[r2SCAN+rVV10] polar orthorhombic (Pca21) HfO₂ with Ca on 3.12% of the cation sites and compensating vacancies on 1.56% of the O sites, (111) layer under equibiaxial strain of 0%, one Hf₃₁CaO₆₃ special quasi-random cell, domain-wall-free switching with interchange of spacer and polar sublayers (remark: not checked against measurements; another path to the same state is lower): ΔE_sw (switching barrier) = 91.7 meV per formula unit
[HSE06 on r2SCAN+rVV10 geometries] wurtzite Al₀.₇₅Sc₀.₂₅N containing 16.7 at.% yttrium relative to total cations, 0 GPa, one Al₂₈Sc₁₂Y₈N₄₈ quasirandom supercell, spatially uniform +P to −P switching through P6_3/mmc (remark: not checked against measurements): ΔE_sw (switching barrier) = 112.8 meV per formula unit
[r2SCAN+rVV10] polar orthorhombic (Pca21) HfO2 with Ce on 6.25% of the cation sites, (111) film at 0% biaxial strain, one quasi-random Hf30Ce2O64 cell, uniform polarization reversal through the tetragonal structure (remark: not checked against measurements): ΔE_sw (switching barrier) = 73.2 meV per formula unit, energy difference between the reversed and initial states at fixed dopant positions = 3.3 meV per formula unit, c-axis spontaneous polarization, half the polarization change on switching = 51.7 μC cm⁻², projection of the spontaneous electric polarisation onto the film normal = 30.1 μC cm⁻²
[r2SCAN+rVV10] polar orthorhombic (Pca21) ZrO2 with Y on 12.5% of the cation sites and compensating vacancies on 3.12% of the O sites, with the dopants filling adjacent cation planes in turn, normal to the polar phase's b axis, stress-free, Zr28Y4O62 cell, lowest unconstrained path found for polarization reversal in 32 formula units (remark: not checked against measurements; the polar phase is strongly distorted): ΔE_sw (switching barrier) = 5.1 meV per formula unit
[LDA] polar orthorhombic (Pca21) Hf₀.₅Zr₀.₅O₂ with Gd on 6.25% of the cation sites and compensating vacancies on 1.56% of the O sites, (001)-oriented film at +1% epitaxial strain, biaxial, one Hf₁₅Zr₁₅Gd₂O₆₃ special quasirandom structure, uniform switching through the t-phase (remark: not checked against measurements; the tetragonal structure is no minimum here, so the path may pass by others): ΔE_sw (switching barrier) = 48.6 meV per formula unit, energy difference between the reversed and initial states at fixed dopant positions = 18.3 meV per formula unit, c-axis spontaneous polarization, half the polarization change on switching = 48.5 μC cm⁻²
[PBEsol] lanthanum-substituted ZrO₂ in the ferroelectric o-phase (Pca21) with a cation doping level of 6.25%, a compensating vacancy concentration of 1.56% of O sites and sequential dopant filling of adjacent (001) cation layers, uniform P → −P switching, polar ↔ spacer layer conversion, unstressed Zr₃₀La₂O₆₃ cell (remark: not checked against measurements): ΔE_sw (switching barrier) = 39.9 meV per formula unit, energy difference between the reversed and initial states at fixed dopant positions = 12.8 meV per formula unit, c-axis spontaneous polarization, half the polarization change on switching = 50.2 μC cm⁻²
[LDA] ZrO₂ (Pca2₁) doped with Te at 6.25% of the cation sublattice, fully relaxed, one Zr₃₀Te₂O₆₄ SQS, uniform shift-across (SA) switching path through Pbcm, O passing through the cation planes (remark: not checked against measurements): ΔE_sw (switching barrier) = 145.3 meV per formula unit, energy difference between the reversed and initial states at fixed dopant positions = 0.0 meV per formula unit, c-axis spontaneous polarization, half the polarization change on switching = 69.4 μC cm⁻²
[r2SCAN+rVV10] w-GaN with 16.7% Sc on the cation sublattice, ordered as complete columns parallel to c, homogeneous ferroelectric switching via the layered hexagonal (h-BN-like) state, Ga₄₀Sc₈N₄₈ supercell, zero external stress (remark: not checked against measurements): ΔE_sw (switching barrier) = 344.0 meV per formula unit, energy difference between the reversed and initial states at fixed dopant positions = -0.1 meV per formula unit
[LDA] polar orthorhombic (Pca21) Hf₀.₅Zr₀.₅O₂ with La on 6.25% of the cation sites and compensating vacancies on 1.56% of the O sites, (111) epitaxial film, biaxial strain of +1%, alloy modelled by one Hf₁₅Zr₁₅La₂O₆₃ SQS, spatially uniform switching by oxygen transit through the metal planes, via Pbcm (remark: not checked against measurements): ΔE_sw (switching barrier) = 141.4 meV per formula unit, energy difference between the reversed and initial states at fixed dopant positions = 1.4 meV per formula unit, c-axis spontaneous polarization, half the polarization change on switching = 66.8 μC cm⁻²
[r2SCAN+rVV10] wurtzite AlN with B on 2.08% of the cation sites, stress-free, one quasi-random Al47BN48 cell, lowest unconstrained path found for polarization reversal in 48 formula units (remark: not checked against measurements): ΔE_sw (switching barrier) = 89.3 meV per formula unit
[LDA] polar orthorhombic (Pca21) HfO₂ with Mg on 3.12% of the cation sites and compensating vacancies on 1.56% of the O sites, (001) film under -2% biaxial strain, one quasirandom Hf₃₁MgO₆₃ supercell, lowest of the unconstrained polarization-reversal paths found, 32 f.u. reversed (remark: not checked against measurements; the path passes a structure below both polar states): ΔE_sw (switching barrier) = 31.4 meV per formula unit
[PBEsol] wurtzite GaN carrying Be on the cation sublattice at 8.33% site occupancy and O on the anion sublattice at 8.33% site occupancy, unstressed, one Ga₄₄Be₄N₄₄O₄ SQS, +P to −P along the lowest unconstrained path located, 48 f.u. switched (remark: not checked against measurements): ΔE_sw (switching barrier) = 107.2 meV per formula unit
[r²SCAN] ZrO₂ (Pca2₁) doped with Ti at 6.25% of the cation sublattice, (111)-oriented film at -1% epitaxial strain, biaxial, one Zr₃₀Ti₂O₆₄ special quasirandom structure, uniform switching through the t-phase (remark: not checked against measurements): ΔE_sw (switching barrier) = 31.6 meV per formula unit, energy difference between the reversed and initial states at fixed dopant positions = 0.1 meV per formula unit, c-axis spontaneous polarization, half the polarization change on switching = 52.7 μC cm⁻²
[r²SCAN] wurtzite AlN with Sc on 16.7% of the cation sites, with the dopants filling adjacent basal planes in turn, stress-free, Al40Sc8N48 cell, uniform polarization reversal through the layered hexagonal structure (remark: not checked against measurements): ΔE_sw (switching barrier) = 168.1 meV per formula unit, energy difference between the reversed and initial states at fixed dopant positions = -0.1 meV per formula unit
[HSE06 on r2SCAN+rVV10 geometries] wurtzite GaN containing 41.7 at.% lutetium relative to total cations, unstressed, one Ga₂₈Lu₂₀N₄₈ SQS, +P to −P along the lowest unconstrained path located, 48 f.u. switched (remark: not checked against measurements): ΔE_sw (switching barrier) = 62.8 meV per formula unit
[PBEsol] wurtzite GaN containing 16.7 at.% gadolinium relative to total cations, (0001) film under -1% biaxial strain, one quasirandom Ga₄₀Gd₈N₄₈ supercell, lowest of the unconstrained polarization-reversal paths found, 48 f.u. reversed (remark: not checked against measurements): ΔE_sw (switching barrier) = 92.0 meV per formula unit
[r2SCAN+rVV10] wz-GaN:Mg,Ti with 25% Mg and 25% Ti as percentages of all cation sites, 0 GPa, one Ga₂₄Mg₁₂Ti₁₂N₄₈ quasirandom supercell, spatially uniform +P to −P switching through P6_3/mmc (remark: not checked against measurements): ΔE_sw (switching barrier) = 143.8 meV per formula unit, energy difference between the reversed and initial states at fixed dopant positions = 16.2 meV per formula unit, c-axis spontaneous polarization, half the polarization change on switching = 119.5 μC cm⁻²
[HSE06 on r2SCAN+rVV10 geometries] polar orthorhombic (Pca21) ZrO2, (111) film at +3% biaxial strain, uniform polarization reversal with the polar and spacer layers swapping roles (remark: not checked against measurements; may be too low, as this method's own top may lie elsewhere; another path to the same state is lower): ΔE_sw (switching barrier) = 10.4 meV per formula unit
[r2SCAN+rVV10] HfO₂ in the polar orthorhombic Pca2_1 structure doped with Si at 3.12% of cation sites and containing uncompensated O vacancies at 1.56% of O sites, unstressed, one Hf₃₁SiO₆₃ SQS, +P to −P along the lowest unconstrained path located, 32 f.u. switched (remark: not checked against measurements; the saddle is unconfirmed; a path that begins at a vacancy wasn't tried): ΔE_sw (switching barrier) = 86.5 meV per formula unit
[r²SCAN] polar orthorhombic (Pca21) ZrO₂ with Ca on 3.12% of the cation sites and compensating vacancies on 1.56% of the O sites, (111)-oriented film at +2% epitaxial strain, biaxial, one Zr₃₁CaO₆₃ special quasirandom structure, uniform switching through the t-phase (remark: not checked against measurements): ΔE_sw (switching barrier) = 18.5 meV per formula unit, energy difference between the reversed and initial states at fixed dopant positions = 7.0 meV per formula unit, c-axis spontaneous polarization, half the polarization change on switching = 40.1 μC cm⁻²
[HSE06 on r2SCAN+rVV10 geometries] polar orthorhombic (Pca21) HfO2 with Ba on 3.12% of the cation sites and compensating vacancies on 1.56% of the O sites, (111) film at +1% biaxial strain, one quasi-random Hf31BaO63 cell, uniform polarization reversal through the tetragonal structure (remark: not checked against measurements; the tetragonal structure is distorted): ΔE_sw (switching barrier) = 72.6 meV per formula unit
[HSE06 on r2SCAN+rVV10 geometries] wurtzite AlN containing 16.7 at.% yttrium relative to total cations, (0001) film under +1% biaxial strain, one quasirandom Al₄₀Y₈N₄₈ supercell, lowest of the unconstrained polarization-reversal paths found, 48 f.u. reversed (remark: not checked against measurements): ΔE_sw (switching barrier) = 58.5 meV per formula unit
[HSE06 on r2SCAN+rVV10 geometries] wurtzite AlN with Lu on 16.7% of the cation sites, (0001) film at -1% biaxial strain, one quasi-random Al40Lu8N48 cell, lowest unconstrained path found for polarization reversal in 48 formula units (remark: not checked against measurements): ΔE_sw (switching barrier) = 66.2 meV per formula unit
[PBEsol] Pca2₁ HfO₂ with Y on 12.5% and Nb on 12.5% of the cation sites, fully relaxed, one Hf₂₄Y₄Nb₄O₆₄ SQS, uniform shift-across (SA) switching path through Pbcm, O passing through the cation planes (remark: not checked against measurements): ΔE_sw (switching barrier) = 142.6 meV per formula unit, energy difference between the reversed and initial states at fixed dopant positions = 0.7 meV per formula unit, c-axis spontaneous polarization, half the polarization change on switching = 67.4 μC cm⁻²
[r²SCAN] polar orthorhombic (Pca21) ZrO₂ with Y on 6.25% of the cation sites and compensating vacancies on 1.56% of the O sites, zero stress, single Zr₃₀Y₂O₆₃ SQS cell, homogeneous polarization switching with polar and spacer layers interchanged (remark: not checked against measurements): ΔE_sw (switching barrier) = 32.4 meV per formula unit, energy difference between the reversed and initial states at fixed dopant positions = 15.6 meV per formula unit, c-axis spontaneous polarization, half the polarization change on switching = 45.5 μC cm⁻²
[r²SCAN] polar orthorhombic (Pca21) ZrO₂ with Sc on 12.5% of the cation sites and compensating vacancies on 3.12% of the O sites, zero pressure, single Zr₂₈Sc₄O₆₂ SQS realization, uniform (no nucleation or domain walls) switching through the tetragonal phase (remark: not checked against measurements; the polar phase is strongly distorted): ΔE_sw (switching barrier) = 11.6 meV per formula unit, energy difference between the reversed and initial states at fixed dopant positions = 5.7 meV per formula unit, c-axis spontaneous polarization, half the polarization change on switching = 38.7 μC cm⁻²
[LDA] wurtzite AlN containing 41.7 at.% scandium relative to total cations, unstressed, one Al₂₈Sc₂₀N₄₈ SQS, +P to −P along the lowest unconstrained path located, 48 f.u. switched (remark: not checked against measurements; its saddle is one of uniform reversal): ΔE_sw (switching barrier) = 8.1 meV per formula unit
[LDA] Hf₀.₅Zr₀.₅O₂ (Pca2₁) doped with Te at 3.12% of the cation sublattice, zero pressure, single Zr₁₆Hf₁₅TeO₆₄ SQS realization, uniform (no nucleation or domain walls) switching through the tetragonal phase (remark: not checked against measurements): ΔE_sw (switching barrier) = 61.2 meV per formula unit, energy difference between the reversed and initial states at fixed dopant positions = 0.5 meV per formula unit, c-axis spontaneous polarization, half the polarization change on switching = 54.7 μC cm⁻²
[HSE06 on r2SCAN+rVV10 geometries] wurtzite ZnO containing 4.17 at.% calcium relative to total cations, 0 GPa, one Zn₄₆Ca₂O₄₈ quasirandom supercell, spatially uniform +P to −P switching through P6_3/mmc (remark: not checked against measurements): ΔE_sw (switching barrier) = 124.3 meV per formula unit
[LDA] wz-GaN:Zn,Nb with 16.7% Zn and 8.33% Nb as percentages of all cation sites, unstressed, one Ga₃₆Zn₈Nb₄N₄₈ SQS, +P to −P along the lowest unconstrained path located, 48 f.u. switched (remark: not checked against measurements): ΔE_sw (switching barrier) = 105.7 meV per formula unit
[LDA] polar orthorhombic (Pca21) Hf₀.₅Zr₀.₅O₂ with Ca on 3.12% of the cation sites and compensating vacancies on 1.56% of the O sites, (001) epitaxial film, biaxial strain of -2%, alloy modelled by one Zr₁₆Hf₁₅CaO₆₃ SQS, spatially uniform switching by oxygen transit through the metal planes, via Pbcm (remark: not checked against measurements): ΔE_sw (switching barrier) = 134.2 meV per formula unit, energy difference between the reversed and initial states at fixed dopant positions = 0.7 meV per formula unit, c-axis spontaneous polarization, half the polarization change on switching = 66.1 μC cm⁻²
[PBEsol] wurtzite Al₀.₆₇Sc₀.₃₃N containing 33.3 at.% gallium relative to total cations, 0 GPa, one Sc₁₆Al₁₆Ga₁₆N₄₈ quasirandom supercell, spatially uniform +P to −P switching through P6_3/mmc (remark: not checked against measurements): ΔE_sw (switching barrier) = 121.6 meV per formula unit, energy difference between the reversed and initial states at fixed dopant positions = 0.5 meV per formula unit